DFT results

| formula | functional | remark | rate per path of exchange with a surface atom (25 °C) [s⁻¹] | rate per path of exchange with a surface atom (100 °C) [s⁻¹] | rate per path of exchange with a surface atom (250 °C) [s⁻¹] | rate per path of exchange with a surface atom (400 °C) [s⁻¹] |
|---|---|---|---|---|---|---|
| a single Ti adatom on Cu(100) | transition-state theory on PBEsol with r2SCAN+rVV10's prefactor | the same calculation in r2SCAN+rVV10 missed its lab check on barriers; the prefactor is assumed, and may be tenfold off | 0.35 | 140 | 140000 | 6.1e+06 |
| a single Co adatom on Mo(100) | transition-state theory on PBEsol | the same calculation in r2SCAN+rVV10 missed its lab check on barriers; functionals disagree on its spin; the prefactor is assumed, and may be tenfold off | 4.6e-06 | 0.018 | 230 | 42000 |